Relaxed structures from a DFT study of Mg on Au's site at the 1/2⟨110⟩ 60° dislocation in Au (Fm-3m)

They can include metastable forms and reference structures, such as a clean host or a free molecule. Learned potentials proposed many of the starting structures, and made any amorphous part.

The defect in the dipole's cell (Au629Mg), relaxed in PBEsol with the first 423 atoms held:
630
Lattice="43.9403 0 -0.7218 1.2405 28.2963 0.7132 0 0 8.6613" pbc="T T T"
Au 20.598 1.246 -0.286
Au 22.343 3.484 -0.265
Au 42.462 10.467 -0.264
Au 44.093 12.923 -0.321
Au 29.203 5.614 -0.243
Au 34.266 5.583 -0.192
Au 24.117 5.735 -0.234
Au 30.933 7.942 -0.177
Au 25.957 8.037 -0.189
Au 40.888 8.031 -0.162
Au 37.557 10.347 -0.157
Au 39.33 5.637 -0.109
Au 35.922 7.942 -0.146
Au 32.637 10.303 -0.128
Au 27.719 10.375 -0.126
Au 42.842 3.41 -0.025
Au 24.541 12.894 -0.036
Au 21.354 15.452 0.074
Au 23.052 17.79 0.144
Au 19.93 20.302 0.224
Au 3.418 10.666 0.269
Au 21.758 22.606 0.272
Au 23.527 24.86 0.304
Au 1.867 8.208 0.388
Au 1.799 15.387 0.369
Au 20.11 27.293 0.397
Au 0.494 5.775 0.713
Au 2.457 1.239 0.805
Au 4.097 3.591 0.917
Au 23.183 1.144 1.118
Au 7.662 1.351 1.085
Au 18.012 1.334 1.193
Au 12.848 1.4 1.218
Au 24.919 3.391 1.15
Au 19.751 3.582 1.217
Au 31.735 5.588 1.218
Au 26.666 5.664 1.198
Au 21.545 5.822 1.233
Au 5.761 5.899 1.224
Au 43.357 8.107 1.224
Au 40.011 10.398 1.245
Au 41.647 12.837 1.196
Au 9.334 3.659 1.262
Au 14.542 3.7 1.284
Au 36.798 5.597 1.295
Au 16.305 5.97 1.303
Au 33.429 7.931 1.283
Au 28.44 7.978 1.257
Au 38.409 7.977 1.301
Au 23.492 8.119 1.263
Au 18.646 8.322 1.307
Au 30.175 10.324 1.317
Au 35.1 10.313 1.308
Au 25.274 10.454 1.323
Au 43.805 1.14 1.448
Au 41.872 5.698 1.374
Au 11.007 5.981 1.366
Au 9.122 8.33 1.445
Au 13.89 8.419 1.369
Au 20.42 10.669 1.357
Au 15.572 10.831 1.417
Au 26.977 12.796 1.392
Au 22.11 13.006 1.426
Au 10.721 10.801 1.496
Au 12.356 13.234 1.533
Au 17.24 13.196 1.471
Au 23.786 15.341 1.499
Au 18.917 15.545 1.533
Au 4.005 22.616 1.545
Au 2.067 27.171 1.468
Au 5.866 10.718 1.619
Au 7.485 13.149 1.627
Au 9.132 15.587 1.625
Au 14.023 15.634 1.564
Au 20.619 17.889 1.6
Au 10.79 18.008 1.618
Au 15.715 18.008 1.606
Au 7.477 20.34 1.625
Au 12.456 20.394 1.639
Au 9.081 22.722 1.625
Au 5.604 24.982 1.56
Au 7.237 27.334 1.633
Au 4.296 8.295 1.67
Au 4.246 15.476 1.737
Au 5.88 17.917 1.686
Au 2.531 20.204 1.712
Au 22.399 20.224 1.661
Au 17.445 20.357 1.665
Au 14.144 22.739 1.703
Au 19.211 22.674 1.725
Au 10.732 25.063 1.705
Au 0.971 10.565 1.813
Au 2.598 13.026 1.765
Au 20.953 24.951 1.775
Au 15.841 25.058 1.786
Au 22.688 27.201 1.808
Au 12.407 27.382 1.825
Au 17.54 27.356 1.858
Au 1.488 3.501 2.22
Au 3.093 5.848 2.314
Au 5.052 1.319 2.366
Au 20.598 1.246 2.601
Au 10.262 1.38 2.627
Au 22.343 3.484 2.622
Au 6.723 3.623 2.591
Au 29.203 5.614 2.644
Au 42.462 10.467 2.623
Au 44.093 12.923 2.566
Au 15.429 1.388 2.66
Au 11.938 3.695 2.737
Au 17.148 3.66 2.698
Au 34.266 5.583 2.695
Au 24.117 5.735 2.653
Au 18.942 5.908 2.709
Au 30.933 7.942 2.711
Au 35.922 7.942 2.741
Au 25.957 8.037 2.698
Au 40.888 8.031 2.725
Au 21.054 8.219 2.725
Au 37.557 10.347 2.73
Au 39.33 5.637 2.779
Au 8.383 5.939 2.796
Au 13.651 5.997 2.784
Au 11.514 8.386 2.846
Au 16.263 8.397 2.781
Au 32.637 10.303 2.759
Au 27.719 10.375 2.761
Au 22.843 10.556 2.78
Au 17.998 10.77 2.828
Au 42.842 3.41 2.863
Au 13.146 10.839 2.897
Au 24.541 12.894 2.851
Au 19.678 13.114 2.891
Au 14.798 13.238 2.943
Au 3.031 24.902 2.941
Au 6.713 8.3 2.967
Au 8.297 10.752 2.992
Au 9.92 13.196 3.019
Au 21.354 15.452 2.961
Au 11.576 15.624 3.033
Au 16.472 15.608 2.99
Au 23.052 17.79 3.031
Au 18.173 17.963 3.049
Au 6.548 22.679 3.028
Au 4.653 27.264 2.984
Au 5.044 13.1 3.134
Au 6.69 15.538 3.118
Au 8.333 17.971 3.086
Au 13.252 18.023 3.052
Au 4.998 20.283 3.091
Au 19.93 20.302 3.111
Au 9.963 20.378 3.069
Au 14.952 20.387 3.098
Au 11.613 22.74 3.112
Au 8.168 25.039 3.072
Au 3.418 10.666 3.156
Au 3.428 17.845 3.199
Au 21.758 22.606 3.159
Au 16.676 22.719 3.165
Au 23.527 24.86 3.191
Au 18.393 25.019 3.232
Au 13.289 25.069 3.204
Au 9.827 27.364 3.191
Au 1.867 8.208 3.275
Au 1.799 15.387 3.256
Au 20.11 27.293 3.284
Au 14.975 27.384 3.3
Au 0.494 5.775 3.6
Au 2.457 1.239 3.692
Au 4.097 3.591 3.804
Au 23.183 1.144 4.005
Au 7.662 1.351 3.972
Au 24.919 3.391 4.037
Au 18.012 1.334 4.08
Au 12.848 1.4 4.105
Au 19.751 3.582 4.104
Au 9.334 3.659 4.149
Au 31.735 5.588 4.105
Au 26.666 5.664 4.085
Au 21.545 5.822 4.12
Au 5.761 5.899 4.111
Au 28.44 7.978 4.144
Au 43.357 8.107 4.111
Au 40.011 10.398 4.132
Au 41.647 12.837 4.083
Au 14.542 3.7 4.171
Au 36.798 5.597 4.182
Au 16.305 5.97 4.191
Au 33.429 7.931 4.17
Au 38.409 7.977 4.188
Au 23.492 8.119 4.15
Au 18.646 8.322 4.194
Au 30.175 10.324 4.204
Au 35.1 10.313 4.195
Au 25.274 10.454 4.21
Au 20.42 10.669 4.245
Au 43.805 1.14 4.335
Au 41.872 5.698 4.261
Au 11.007 5.981 4.253
Au 9.122 8.33 4.332
Au 13.89 8.419 4.257
Au 15.572 10.831 4.304
Au 26.977 12.796 4.279
Au 22.11 13.006 4.313
Au 10.721 10.801 4.383
Au 12.356 13.234 4.42
Au 17.24 13.196 4.358
Au 23.786 15.341 4.386
Au 18.917 15.545 4.42
Au 4.005 22.616 4.433
Au 5.604 24.982 4.447
Au 2.067 27.171 4.355
Au 5.866 10.718 4.506
Au 7.485 13.149 4.514
Au 9.132 15.587 4.512
Au 14.023 15.634 4.451
Au 20.619 17.889 4.487
Au 10.79 18.008 4.505
Au 15.715 18.008 4.493
Au 22.399 20.224 4.548
Au 7.477 20.34 4.512
Au 12.456 20.394 4.526
Au 9.081 22.722 4.512
Au 7.237 27.334 4.52
Au 4.296 8.295 4.557
Au 4.246 15.476 4.624
Au 5.88 17.917 4.573
Au 2.531 20.204 4.599
Au 17.445 20.357 4.552
Au 14.144 22.739 4.59
Au 19.211 22.674 4.612
Au 10.732 25.063 4.592
Au 0.971 10.565 4.7
Au 2.598 13.026 4.652
Au 20.953 24.951 4.662
Au 15.841 25.058 4.673
Au 22.688 27.201 4.695
Au 12.407 27.382 4.712
Au 17.54 27.356 4.746
Au 1.488 3.501 5.107
Au 3.093 5.848 5.201
Au 5.052 1.319 5.253
Au 20.598 1.246 5.488
Au 10.262 1.38 5.514
Au 15.429 1.388 5.547
Au 22.343 3.484 5.51
Au 6.723 3.623 5.478
Au 29.203 5.614 5.531
Au 24.117 5.735 5.54
Au 42.462 10.467 5.51
Au 44.093 12.923 5.453
Au 11.938 3.695 5.624
Au 17.148 3.66 5.586
Au 34.266 5.583 5.582
Au 18.942 5.908 5.596
Au 30.933 7.942 5.598
Au 35.922 7.942 5.628
Au 25.957 8.037 5.586
Au 40.888 8.031 5.612
Au 21.054 8.219 5.612
Au 32.637 10.303 5.647
Au 37.557 10.347 5.617
Au 27.719 10.375 5.648
Au 39.33 5.637 5.666
Au 8.383 5.94 5.683
Au 13.651 5.997 5.671
Au 11.514 8.386 5.733
Au 16.263 8.397 5.668
Au 22.843 10.556 5.667
Au 17.998 10.77 5.715
Au 24.541 12.894 5.738
Au 42.842 3.41 5.75
Au 13.145 10.839 5.784
Au 19.678 13.114 5.778
Au 14.798 13.238 5.83
Au 21.354 15.452 5.848
Au 3.031 24.902 5.828
Au 6.713 8.3 5.855
Au 8.297 10.752 5.879
Au 9.92 13.196 5.906
Au 11.576 15.624 5.92
Au 16.472 15.608 5.877
Au 23.052 17.79 5.918
Au 13.252 18.023 5.939
Au 18.173 17.963 5.936
Au 6.548 22.679 5.916
Au 4.653 27.264 5.871
Au 3.418 10.666 6.043
Au 5.044 13.1 6.021
Au 6.69 15.538 6.005
Au 8.333 17.971 5.973
Au 4.998 20.283 5.978
Au 19.93 20.302 5.998
Au 9.963 20.378 5.956
Au 14.952 20.387 5.985
Au 21.758 22.606 6.046
Au 11.613 22.74 5.999
Au 8.168 25.039 5.959
Au 1.799 15.387 6.143
Au 3.428 17.845 6.086
Au 16.676 22.719 6.052
Au 23.527 24.86 6.078
Au 18.393 25.019 6.119
Au 13.289 25.069 6.091
Au 9.827 27.364 6.078
Au 1.867 8.208 6.162
Au 20.11 27.293 6.171
Au 14.975 27.384 6.187
Au 0.494 5.775 6.487
Au 2.457 1.239 6.579
Au 4.097 3.591 6.692
Au 23.183 1.144 6.893
Au 7.662 1.351 6.859
Au 24.919 3.391 6.925
Au 18.012 1.334 6.968
Au 12.848 1.4 6.992
Au 19.751 3.582 6.991
Au 9.334 3.659 7.037
Au 31.735 5.588 6.992
Au 26.666 5.664 6.973
Au 21.545 5.822 7.007
Au 5.761 5.899 6.998
Au 28.44 7.978 7.031
Au 23.492 8.119 7.038
Au 43.357 8.107 6.999
Au 40.011 10.398 7.019
Au 41.647 12.837 6.971
Au 14.542 3.7 7.058
Au 36.798 5.597 7.069
Au 41.872 5.698 7.149
Au 11.007 5.981 7.14
Au 16.305 5.97 7.078
Au 33.429 7.931 7.057
Au 38.409 7.977 7.075
Au 18.646 8.322 7.081
Au 13.89 8.419 7.144
Au 30.175 10.324 7.091
Au 35.1 10.313 7.083
Au 25.274 10.454 7.098
Au 20.42 10.669 7.131
Au 43.805 1.14 7.223
Au 9.122 8.33 7.219
Au 15.572 10.831 7.191
Au 26.977 12.796 7.167
Au 22.11 13.006 7.2
Au 17.24 13.196 7.245
Au 2.067 27.171 7.242
Au 10.721 10.801 7.27
Au 12.356 13.234 7.307
Au 23.786 15.341 7.274
Au 18.917 15.545 7.307
Au 14.023 15.634 7.338
Au 4.005 22.616 7.32
Au 5.604 24.982 7.334
Au 4.296 8.295 7.444
Au 5.866 10.718 7.393
Au 7.485 13.149 7.402
Au 9.132 15.587 7.399
Au 20.619 17.889 7.374
Au 10.79 18.008 7.392
Au 15.715 18.008 7.38
Au 22.399 20.224 7.435
Au 7.477 20.34 7.399
Au 12.456 20.394 7.413
Au 17.445 20.357 7.439
Au 9.081 22.722 7.399
Au 7.237 27.334 7.407
Au 2.598 13.026 7.539
Au 4.246 15.476 7.511
Au 5.88 17.917 7.461
Au 2.531 20.204 7.486
Au 14.144 22.739 7.477
Au 19.211 22.674 7.499
Au 20.953 24.951 7.549
Au 10.732 25.063 7.479
Au 0.971 10.565 7.586
Au 15.841 25.058 7.56
Au 22.688 27.201 7.582
Au 12.407 27.382 7.599
Au 17.54 27.356 7.633
Au 1.488 3.502 7.994
Au 5.052 1.319 8.14
Au 3.093 5.848 8.088
Au 10.262 1.38 8.401
Au 15.429 1.388 8.434
Au 6.723 3.623 8.365
Au 11.938 3.695 8.511
Au 17.148 3.66 8.472
Au 18.942 5.908 8.483
Au 21.054 8.219 8.499
Au 8.383 5.939 8.569
Au 13.651 5.997 8.558
Au 11.514 8.386 8.62
Au 16.263 8.397 8.555
Au 22.843 10.556 8.554
Au 17.998 10.77 8.602
Au 6.713 8.3 8.741
Au 13.146 10.839 8.671
Au 19.678 13.114 8.665
Au 14.798 13.238 8.717
Au 3.031 24.902 8.715
Au 8.297 10.752 8.766
Au 9.92 13.196 8.793
Au 11.576 15.624 8.807
Au 16.472 15.608 8.764
Au 13.252 18.023 8.826
Au 18.173 17.963 8.823
Au 9.963 20.378 8.843
Au 6.548 22.679 8.802
Au 8.168 25.039 8.846
Au 4.653 27.264 8.757
Au 5.044 13.1 8.908
Au 6.69 15.538 8.892
Au 8.333 17.971 8.86
Au 4.998 20.283 8.865
Au 14.952 20.387 8.872
Au 11.613 22.74 8.886
Au 16.676 22.719 8.939
Au 3.428 17.845 8.973
Au 18.393 25.019 9.006
Au 13.289 25.069 8.977
Au 9.827 27.364 8.965
Au 14.975 27.384 9.074
Au 30.899 0.944 -0.375
Au 25.763 1.048 -0.358
Au 36.046 0.955 -0.274
Au 27.482 3.317 -0.307
Au 32.587 3.256 -0.281
Au 37.706 3.28 -0.156
Au 39.203 12.779 -0.186
Au 40.848 15.215 -0.2
Au 42.471 17.647 -0.219
Au 41.219 1.05 -0.068
Au 29.421 12.726 -0.065
Au 34.317 12.698 -0.105
Au 35.974 15.125 -0.09
Au 37.595 17.568 -0.06
Au 31.095 15.091 -0.015
Au 26.217 15.23 0.035
Au 32.75 17.485 0.032
Au 39.175 20.021 -0.03
Au 27.898 17.572 0.099
Au 29.633 19.94 0.149
Au 34.373 19.96 0.087
Au 32.238 22.328 0.145
Au 37.484 22.381 0.133
Au 24.839 20.127 0.202
Au 26.925 22.435 0.219
Au 33.944 24.612 0.179
Au 28.724 24.677 0.23
Au 39.15 24.697 0.324
Au 30.447 26.941 0.267
Au 35.61 26.939 0.294
Au 25.273 27.098 0.326
Au 40.817 27.001 0.543
Au 42.776 22.468 0.577
Au 44.384 24.811 0.691
Au 33.466 0.941 1.098
Au 28.333 0.978 1.067
Au 30.034 3.275 1.137
Au 35.143 3.258 1.214
Au 43.293 15.286 1.17
Au 38.632 0.983 1.28
Au 36.762 12.731 1.303
Au 38.409 15.168 1.305
Au 40.024 17.601 1.317
Au 41.594 20.022 1.27
Au 40.27 3.332 1.357
Au 31.87 12.694 1.362
Au 33.538 15.089 1.395
Au 35.175 17.514 1.435
Au 28.654 15.141 1.455
Au 30.322 17.5 1.511
Au 36.764 19.988 1.49
Au 34.865 22.342 1.55
Au 25.476 17.677 1.569
Au 32.002 19.901 1.565
Au 27.248 20.022 1.621
Au 29.548 22.365 1.629
Au 31.329 24.627 1.644
Au 40.123 22.42 1.695
Au 24.323 22.522 1.693
Au 36.535 24.656 1.66
Au 26.118 24.763 1.711
Au 33.02 26.93 1.712
Au 27.86 27.005 1.734
Au 0.979 17.744 1.846
Au 38.205 26.964 1.831
Au 41.775 24.729 1.986
Au 43.414 27.075 2.108
Au 25.763 1.048 2.53
Au 30.894 0.952 2.513
Au 36.044 0.954 2.613
Au 27.482 3.317 2.58
Au 32.587 3.256 2.606
Au 44.023 20.1 2.552
Au 37.705 3.279 2.731
Au 39.203 12.777 2.701
Au 40.848 15.215 2.687
Au 42.471 17.648 2.669
Au 41.218 1.05 2.818
Au 29.421 12.726 2.822
Au 34.317 12.698 2.782
Au 35.977 15.115 2.798
Au 37.596 17.569 2.828
Au 31.096 15.091 2.872
Au 26.217 15.231 2.922
Au 32.752 17.482 2.919
Au 39.175 20.023 2.858
Au 1.442 22.538 2.919
Au 27.898 17.572 2.986
Au 29.631 19.94 3.037
Au 34.377 19.938 2.977
Au 32.207 22.328 3.032
Au 37.498 22.38 3.019
Au 24.839 20.127 3.089
Au 26.912 22.434 3.107
Au 33.924 24.626 3.078
Au 28.719 24.678 3.118
Au 39.151 24.695 3.213
Au 30.443 26.945 3.155
Au 35.604 26.937 3.182
Au 25.272 27.099 3.214
Au 40.816 27 3.43
Au 42.785 22.469 3.465
Au 44.386 24.813 3.578
Au 33.466 0.94 3.985
Au 28.333 0.977 3.956
Au 30.034 3.274 4.027
Au 35.143 3.258 4.101
Au 43.293 15.286 4.058
Au 38.633 0.984 4.167
Au 40.27 3.333 4.244
Au 31.869 12.693 4.25
Au 36.762 12.73 4.193
Au 38.409 15.168 4.191
Au 40.025 17.603 4.204
Au 41.595 20.023 4.157
Au 28.654 15.141 4.342
Au 33.538 15.087 4.284
Au 35.175 17.514 4.319
Au 30.323 17.5 4.399
Au 32.003 19.901 4.448
Au 36.765 19.993 4.38
Au 25.476 17.677 4.456
Au 27.248 20.023 4.509
Au 34.861 22.345 4.476
Au 29.547 22.366 4.513
Au 31.329 24.628 4.531
Au 36.535 24.658 4.545
Au 40.127 22.421 4.577
Au 24.324 22.522 4.583
Au 26.118 24.763 4.6
Au 33.022 26.928 4.595
Au 27.86 27.005 4.622
Au 0.979 17.745 4.734
Au 38.205 26.965 4.719
Au 41.777 24.73 4.872
Au 43.415 27.075 4.995
Au 30.899 0.942 5.4
Au 25.763 1.048 5.417
Au 44.024 20.101 5.44
Au 36.044 0.955 5.5
Au 27.482 3.317 5.467
Au 32.586 3.256 5.493
Au 37.705 3.279 5.618
Au 39.203 12.779 5.588
Au 40.848 15.216 5.574
Au 42.471 17.648 5.556
Au 41.22 1.051 5.705
Au 29.421 12.726 5.709
Au 34.318 12.697 5.67
Au 35.974 15.124 5.686
Au 37.595 17.568 5.714
Au 39.176 20.025 5.745
Au 31.095 15.09 5.76
Au 26.217 15.23 5.809
Au 32.75 17.483 5.806
Au 1.439 22.538 5.808
Au 27.898 17.572 5.873
Au 29.633 19.941 5.924
Au 34.377 19.956 5.866
Au 32.238 22.33 5.918
Au 37.485 22.386 5.907
Au 24.839 20.127 5.976
Au 26.925 22.435 5.995
Au 33.948 24.604 5.98
Au 28.723 24.677 6.006
Au 30.447 26.94 6.043
Au 39.152 24.699 6.102
Au 35.608 26.938 6.072
Au 25.273 27.098 6.101
Au 40.82 27.002 6.317
Au 42.773 22.469 6.352
Au 44.384 24.812 6.466
Au 28.334 0.976 6.843
Au 33.466 0.942 6.872
Au 30.035 3.272 6.912
Au 43.293 15.285 6.945
Au 35.143 3.259 6.988
Au 41.595 20.023 7.045
Au 38.639 0.99 7.054
Au 40.272 3.335 7.131
Au 31.87 12.694 7.137
Au 36.761 12.733 7.079
Au 38.409 15.169 7.079
Au 40.023 17.602 7.091
Au 28.654 15.142 7.229
Au 33.538 15.09 7.17
Au 35.172 17.527 7.208
Au 30.323 17.503 7.285
Au 25.476 17.677 7.343
Au 32.006 19.909 7.335
Au 36.761 20.005 7.265
Mg 34.885 22.32 7.349
Au 27.249 20.022 7.396
Au 29.567 22.364 7.402
Au 31.334 24.622 7.418
Au 36.522 24.64 7.43
Au 40.112 22.419 7.465
Au 24.328 22.522 7.469
Au 26.119 24.763 7.486
Au 33.029 26.92 7.483
Au 27.861 27.005 7.509
Au 0.979 17.744 7.621
Au 38.213 26.972 7.606
Au 41.773 24.728 7.76
Au 43.414 27.075 7.883
Au 44.024 20.1 8.326
Au 1.438 22.538 8.694
